Calculations on GaP:Be (F-43m, N_Be = 7.7×10²⁰ cm⁻³, 3.12% of Ga sites) (periodic dopants in the neutral charge state, lattice vectors of the r2SCAN-relaxed undoped host, spin-orbit effects omitted) with LAK on r²SCAN geometries (remark: not checked against measurements) yield an E_VBM − EF (pristine host, rigid bands, equal hole concentration) of 0.208 eV and a Fermi-level DOS of the undoped crystal in the rigid-band approximation (RBA) at the same hole density p of 5.7e+21 per eV per cm³.
With TASK on r²SCAN+rVV10 geometries, we obtain for γ-InSe (R3m) with As on 2% of the Se sites (3.4×10²⁰ cm⁻³) (bulk layered crystal, periodic array of neutral dopants, site beside 3 In (in its layer's lower half, along z), at the undoped r2SCAN+rVV10 lattice, site symmetry 3m, no spin-orbit coupling) (remark: not checked against measurements; another form is close in energy, and other methods may prefer it) an E_VBM − EF (pristine host, rigid bands, equal hole concentration) of 0.248 eV and a Fermi-level DOS of the undoped crystal in the rigid-band approximation (RBA) at the same hole density p of 2.3e+21 per eV per cm³.
Calculations on Mg-doped InAlP2 (P-4m2, 3.12% of In sites substituted, 3.4×10²⁰ cm⁻³) (chemically ordered alloy, periodic neutral impurities, r2SCAN lattice of the undoped host, spin-orbit coupling neglected) with TASK on r²SCAN geometries (remark: not checked against measurements) yield a depth of the Fermi level below the VBM of 0.144 eV and a depth of EF below the CB edge of 2.720 eV.
With HSE06 on r²SCAN geometries, we obtain for BP (F-43m) with Ge on 6.25% of the P sites (2.7×10²¹ cm⁻³) (periodic array of neutral dopants, at the undoped r2SCAN lattice, no spin-orbit coupling) (remark: not checked against measurements) a Fermi energy measured down from the top of the valence band in the dopant-free host with as many holes and a uniform neutralizing background of 0.577 eV.
Calculations on AlSb (F-43m) with Zn on 3.12% of the Al sites (5.4×10²⁰ cm⁻³) (periodic array of neutral dopants, at the undoped r2SCAN+rVV10 lattice, no spin-orbit coupling) with LAK on r²SCAN geometries (remark: not checked against measurements) yield an E_VBM − EF (pristine host, rigid bands, equal hole concentration) of 0.180 eV and a Fermi-level DOS of the undoped crystal in the rigid-band approximation (RBA) at the same hole density p of 4.5e+21 per eV per cm³.
Calculations on Si3Ge (P-4m2) with Tl on 6.25% of the Ge sites (7.5×10²⁰ cm⁻³) (ordered alloy, periodic array of neutral dopants, at the undoped r2SCAN lattice, no spin-orbit coupling) with HSE06 on r²SCAN geometries (remark: not checked against measurements) yield an E_VBM − EF (pristine host, rigid bands, equal hole concentration) of 0.277 eV and a Fermi-level DOS of the undoped crystal in the rigid-band approximation (RBA) at the same hole density p of 4.4e+21 per eV per cm³.
Calculations on 2H-MoTe2 (P63/mmc) with a substitutional Sb_Te density of 2.6×10²⁰ cm⁻³ (1% of the Te sublattice) (bulk layered structure, periodically repeated neutral impurities, r2SCAN+rVV10 lattice of the pure host, spin-orbit coupling not included) with TASK on r²SCAN+rVV10 geometries (remark: not checked against measurements; the sampled k-points may miss some valleys) yield a Fermi energy measured down from the top of the valence band in the dopant-free host with as many holes and a uniform neutralizing background of 0.090 eV.
Calculations on GaAlAs2 (P-4m2) with Cd on 3.12% of the Al sites (3.4×10²⁰ cm⁻³) (ordered alloy, periodic array of neutral dopants, at the undoped r2SCAN lattice, no spin-orbit coupling) with r2SCAN meta-GGA (remark: not checked against measurements) yield a Fermi energy measured down from the top of the valence band in the dopant-free host with as many holes and a uniform neutralizing background of 0.121 eV.
With HSE06 on r²SCAN+rVV10 geometries, we obtain for γ-InSe (R3m) with Cd on 3.12% of the In sites (5.3×10²⁰ cm⁻³) (bulk layered crystal, periodic array of neutral dopants, site beside 3 Se and 1 In (in its layer's lower half, along z), at the undoped r2SCAN+rVV10 lattice, site symmetry 3m, no spin-orbit coupling) (remark: not checked against measurements; another form is close in energy, and other methods may prefer it) a depth of the Fermi level below the VBM of 0.309 eV and a depth of EF below the CB edge of 1.357 eV.
Calculations on Mg-doped InAlP2 (P-4m2, 6.25% of In sites substituted, 6.8×10²⁰ cm⁻³) (chemically ordered alloy, periodic neutral impurities, r2SCAN lattice of the undoped host, spin-orbit coupling neglected) with TASK on r²SCAN geometries (remark: not checked against measurements) yield a depth of the Fermi level below the VBM of 0.203 eV and a depth of EF below the CB edge of 2.797 eV.
With r2SCAN meta-GGA, we obtain for Mg-doped InAlP2 (P-4m2, 6.25% of Al sites substituted, 6.8×10²⁰ cm⁻³) (chemically ordered alloy, periodic neutral impurities, r2SCAN lattice of the undoped host, spin-orbit coupling neglected) (remark: not checked against measurements) a Fermi energy measured down from the top of the valence band in the dopant-free host with as many holes and a uniform neutralizing background of 0.211 eV.
Calculations on Zn-substituted GaSb (F-43m, Ga-site dopant fraction 6.25%, dopant concentration 1.1×10²¹ cm⁻³) (periodic doping, neutral charge state, lattice vectors held at pristine r2SCAN+rVV10 values, SOC off) with TASK on r²SCAN geometries (remark: not checked against measurements) yield an E_VBM − EF (pristine host, rigid bands, equal hole concentration) of 0.415 eV and a Fermi-level DOS of the undoped crystal in the rigid-band approximation (RBA) at the same hole density p of 4.5e+21 per eV per cm³.
With HSE06 on r²SCAN geometries, we obtain for SiGe (F-43m) with Zn on 6.25% of the Ge sites (1.5×10²¹ cm⁻³) (ordered alloy, periodic array of neutral dopants, at the undoped r2SCAN lattice, no spin-orbit coupling) (remark: not checked against measurements) a Fermi energy measured down from the top of the valence band in the dopant-free host with as many holes and a uniform neutralizing background of 0.686 eV.
Calculations on Si3Ge:Tl (P-4m2, 12.5% of Ge sites, [Tl] = 1.5×10²¹ cm⁻³) (chemically ordered alloy, periodic neutral impurities, r2SCAN lattice of the undoped host, spin-orbit coupling neglected) with HSE06 on r²SCAN geometries (remark: not checked against measurements; the band is ill-defined at some k-points) yield a depth of the Fermi level below the VBM of 0.409 eV and a depth of EF below the CB edge of 0.994 eV.
Calculations on Zn-substituted AlSb (F-43m, Al-site dopant fraction 6.25%, dopant concentration 1.1×10²¹ cm⁻³) (periodic doping, neutral charge state, lattice vectors held at pristine r2SCAN+rVV10 values, SOC off) with HSE06 on r²SCAN geometries (remark: not checked against measurements) yield a depth of the Fermi level below the VBM of 0.264 eV and a depth of EF below the CB edge of 1.940 eV.
Calculations on Mg-substituted AlAs (F-43m, Al-site dopant fraction 6.25%, dopant concentration 1.4×10²¹ cm⁻³) (periodic dopants in the neutral charge state, lattice vectors of the r2SCAN-relaxed undoped host, spin-orbit effects omitted) with TASK on r²SCAN geometries (remark: not checked against measurements) yield a Fermi energy measured down from the top of the valence band in the dopant-free host with as many holes and a uniform neutralizing background of 0.231 eV.